an isolated pair of neutral Si and Nb atoms (lowest electronic state found, the interaction energy over the bare nuclei's repulsion) was studied in scalar-relativistic r2SCAN (remark: not checked against measurements), where its screening function at an interatomic distance of 1.8 Å equals -7.18e-06 and its screening function at an interatomic distance of 2 Å equals -0.000521. Mo_{i} in zinc(II) oxide (ZnO) was studied in G0W0 from r2SCAN + r2SCAN relaxation energies (remark: a lower state may be missing; the guest may have taken a host atom's site; less sure for a partly filled d or f shell; an unsure finite-size correction; the host's gap may be too narrow; not converged with the cell's size; not checked against measurements), where its (6+/5+) defect level above the top of the valence band equals 0.57 eV. Within r2SCAN+rVV10//rev-vdW-DF2, the reaction Al(C2H5)(Cp)* → Al(C2H5)* + (Cp)* on Al-terminated γ-TiAl(110) (remark: this method puts whole depositions too far uphill; the slab's lower magnetic state isn't used) is found to have a reaction energy at infinite separation of the adsorbed species of -0.17 eV. the gas-phase dissociation Fe(C4H6)(CO) → Fe(CO) + 1,3-C4H6 (ligand: butadiene) was studied in ωB97M-V//ωB97X-D3(BJ) (remark: not checked against measurements; spin-contaminated; a ground state's spin is unsure), where its energy required to break the bond at T = 0 K equals 2.33 eV. an isolated pair of neutral Sc and I atoms (lowest electronic state found, relative to the separate atoms) was studied in scalar-relativistic Hartree-Fock (remark: not checked against measurements), where its interaction potential at an internuclear distance of 0.6 Å equals 1068.8 eV, its interaction potential at an internuclear distance of 0.7 Å equals 638.0 eV, its interaction potential at an internuclear distance of 0.8 Å equals 409.2 eV, its interaction potential at an internuclear distance of 0.9 Å equals 276.2 eV, its interaction potential at an internuclear distance of 1 Å equals 191.4 eV and its interaction potential at an internuclear distance of 1.1 Å equals 131.3 eV. Within transition-state theory on PBE0-D3(BJ), the gas-phase reaction Si(OiPr)4 + H2S → Si(OiPr)3(SH) + iPrOH (remark: not checked against measurements; the barrier from the reactants' complex may be much higher) is found to have a log10 of the pseudo-first-order rate coefficient (s⁻¹) at 200 °C under 100 Pa of the co-reactant of -10.9, a log10 of the pseudo-first-order rate coefficient (s⁻¹) at 300 °C under 100 Pa of the co-reactant of -8.7 and a log10 of the pseudo-first-order rate coefficient (s⁻¹) at 400 °C under 100 Pa of the co-reactant of -7.1. gas-phase negative ion formation via e⁻ + MnO(OH)2 → Mn(OH)2 + O⁻ was studied in CCSD(T)//ωB97X-D3(BJ) (remark: not checked against measurements; some of this molecule's thresholds have a large triples correction; spin-contaminated), where its thermodynamic threshold (T = 0 K) equals 1.68 eV. The reaction MoOF4 → MoOF3* + F* at a full inhibitor layer of bis(dimethylamino)dimethylsilane (bound by SiMe2(NMe2)2 + H* → SiC4H12N* + C2H7N; 1.8 per nm²) on OH-terminated amorphous Al2O3 (7.2 OH nm⁻²) (1.11 nm² surface unit cell) was studied in HSE06-D3(BJ)//r2SCAN+rVV10 (remark: not checked against measurements; one patch of a glass that a learned potential made; the slab has a lower form), where its energy change of reaction from isolated reactants to adsorbed products equals -1.48 eV. An In atom (with a share of the trapped electrons; neighbours O at 2.08, 2.17, 2.21 and 2.29 Å; nearest metal In at 2.82 Å; 2.67 Å from the defect) at interstitial H (charge -1; as a hydroxyl; nearest metals Zn at 2.4 Å, Ga at 2.5 Å, In at 2.7 Å, In at 2.7 Å and In at 2.7 Å) in amorphous In-Ga-Zn-O (In:Ga:Zn = 2:1:3) was studied in LAK ΔSCF on r2SCAN geometries (remark: not checked against measurements; a learned potential made the glass; metals trap two of the electrons, and in HSE06 such forms are almost never as stable as charge +1; includes a lasting rearrangement of the glass; without the cell's charged background, about 0.2 eV higher per unit of positive charge), where its ΔBE(In 3d) relative to the In mean in the defect-free film equals -0.13 eV. Within DD-r2SCAN, Ta_{Zr} in monoclinic zirconium oxide (space group P21/c) (energetically preferred configuration in each charge state) (remark: not checked against measurements) is found to have an Ω_rel at q = 0 of -1.8 Å3. the Ruddlesden-Popper phase Sr4Hf3O10 (stress-free, space group P21/c, the ideal Ruddlesden-Popper cell's axes a ≤ b, single domain at 0 K and fixed strain) was studied in PBEsol (remark: the Ruddlesden-Popper cell can't hold tilts that may lower it), where its lowest principal static dielectric constant equals 20.1, its middle principal value of the diagonalised static permittivity tensor equals 25.7 and its largest principal static dielectric constant equals 32.9. GeCl4 adsorbed on dimerized Ge(100)-(2×1) surface saturated with one H atom per dimer atom (1.28 nm² surface unit cell) was studied in HSE06-D3(BJ)//r2SCAN+rVV10 (remark: not checked against measurements), where its molecular ΔE_ads (negative for binding) equals -0.54 eV. Within transition-state theory on rev-vdW-DF2//r2SCAN+rVV10, the reaction Mo(CO)6 → Mo(CO)5* + CO on OH-terminated amorphous InGaZnO4 (6.9 OH nm⁻²) (1.16 nm² periodic slab, gas held at 10 Pa) (remark: this method missed its lab check on sticking probabilities; one patch of a glass that a learned potential made; the slab has a lower form) is found to have a log10 of the net turnover frequency in s⁻¹ at 150 °C, neglecting competing reactions of -7.6, a log10 of the net turnover frequency in s⁻¹ at 250 °C, neglecting competing reactions of -6.2, a log10 of the net turnover frequency in s⁻¹ at 350 °C, neglecting competing reactions of -5.2 and a log10 of the net turnover frequency in s⁻¹ at 450 °C, neglecting competing reactions of -4.5. the aqueous equilibrium [LaCl(H2O)7]²⁺ + Cl⁻ ⇌ [LaCl2(H2O)7]⁺ was studied in r2SCAN-D4/SMD//B3LYP-D4 with 12 explicit outer waters (remark: the same calculation in ωB97M-V/SMD missed its lab check; the method's mean absolute error on like measurements is 1.9 log units; a species may have a lower form; a species often fell apart among outer waters), where its log K for binding at 25 °C equals -3.9. gaseous Ni(N2)⁻ (doublet, in loosely held pieces, anion of: (dinitrogen)nickel) was studied in ωB97X-D3(BJ), where its Hirshfeld partial charge on nickel equals -0.95 e and its Hirshfeld N_α − N_β for the Ni atom equals 1.00. An O atom (bonded to 1 In, 1 Ga and 2 Zn at 1.91 to 2.12 Å) in amorphous In-Ga-Zn-O (In:Ga:Zn = 1:1:2) (melt-quench model no. 3, without defects) was studied in LAK on r2SCAN geometries (remark: such values missed their lab check; a learned potential made the glass), where its ¹⁷O C_Q equals 2.11 MHz. Al_{Ti} in titanium diboride (TiB2) (space group P6/mmm) (chemical-potential range limited by precipitation of the pure elements or by vacancies forming spontaneously, without other compounds as competing phases) was studied in PBEsol on r2SCAN geometries (remark: not checked against measurements; may not be converged with the cell's size), where its dissolution energy of Al from bulk Al (Ti-rich) equals 3.45 eV and its dissolution energy of Al from bulk Al (B-rich) equals 0.06 eV. Within scalar-relativistic r2SCAN, a two-atom system of uncharged P and Sc in free space (lowest state found, E_int/V_nn, with V_nn the nuclear repulsion energy) (remark: not checked against measurements) is found to have a screening function at an interatomic distance of 0.15 Å of 0.362, a screening function at an interatomic distance of 0.2 Å of 0.277, a screening function at an interatomic distance of 0.25 Å of 0.220, a screening function at an interatomic distance of 0.3 Å of 0.181, a screening function at an interatomic distance of 0.35 Å of 0.145 and a screening function at an interatomic distance of 0.4 Å of 0.117. the decomposition of adsorbed TaBr4 to adsorbed TaBr3 and adsorbed Br on the nitrogen-terminated (10-11) face of ε-TaN was studied in harmonic transition-state theory on RPBE//rev-vdW-DF2, where its log10 of the forward rate constant in s⁻¹ at 200 °C equals 9.0, its log10 of the forward rate constant in s⁻¹ at 300 °C equals 9.6, its log10 of the forward rate constant in s⁻¹ at 400 °C equals 10.0 and its lg(k_rev/s⁻¹) at 300 °C, site-normalised, unit coverages equals 3.9. Within r2SCAN-D4/SMD//B3LYP-D4, the aqueous cleavage of the Si-Cl bond of Si(SiH3)3-Cl (a cluster model of silicon after a halogen's etch) by acid hydrolysis with H3O⁺ (3 further explicit waters, etchant at 1 mol/L, associative path) (remark: this method missed its lab check; in ωB97M-V/SMD it lies below a neighboring minimum, so is no barrier from that side; probably too high, as the hydronium must stay beside the bond) is found to have an activation free energy from the separated reactants to the first transition state (Si–O bond formation) at 25 °C of 63.2 kJ mol⁻¹. Within PBEsol, B-steps, running along a close-packed direction with triangular microfacets, on the (111) surface of cobalt disilicide (CoSi2) (CaF2-type, no reconstruction, vicinal (221) with 10.8 Å wide terraces ending in a complete Si-Co-Si trilayer, step one trilayer high, 2nd-lowest-energy edge (PBEsol, mid-range μ), minimum edge CN = 4 on Si, +1 Si per period vs. bulk plus terraces) (remark: the same calculation in r2SCAN+rVV10 missed its lab check) is found to have a formation energy per step period at the center of the chemical potential range bounded by the pure elements of 1179 meV, a step energy per unit length at chemical potentials midway between the pure-element limits of 313.7 meV/Å, a step energy per repeat unit under Co-rich conditions (Δμ_Co = 0 relative to elemental Co) of 1616 meV and a step energy per repeat unit under Si-rich conditions (Δμ_Si = 0 relative to elemental Si) of 741 meV. a coherent epitaxial Ni film on Cu(110) was studied in RPBE (remark: the same calculation in r2SCAN+rVV10 missed its lab check on wetting), where its ΔE per atom for adding monolayer 1 from unstrained bulk metal (< 0 for wetting) equals 0.48 eV, its film growth energy per atom for monolayer 2, referenced to the relaxed bulk metal equals -0.03 eV, its film growth energy per atom for monolayer 3, referenced to the relaxed bulk metal equals 0.04 eV, its areal energy cost of depositing the first monolayer from the bulk metal (negative if favorable) equals 0.81 J/m², its average energy per atom to desorb the whole first monolayer as free atoms equals 3.65 eV and its energy per atom to bury the first monolayer beneath the top substrate layer equals -0.32 eV. Within r2SCAN + defect scattering theory, As_{Nb} in niobium metal (Nb) (space group Im-3m) is found to have a residual resistivity increase per at.% of defects, dilute limit of 5.25 μΩ cm per at.%. The reaction GeH3* → GeH2* + H* (decomposition of an adsorbed fragment; the group's H moves to a surface Ge atom that is three or more bonds from its site, and its Ge atom bonds to a surface Ge atom that is two bonds from its site) at the two atoms of one dimer (Ge-GeH3 and Ge-H) on otherwise clean 1 ML Ge/Si(001)-(2×1) (surface cell area 2.36 nm²) was studied in rev-vdW-DF2//r2SCAN+rVV10 (remark: not checked against measurements; a state with two lone dangling bonds may have a lower, spin-polarized form), where its ΔE_rxn equals 0.26 eV.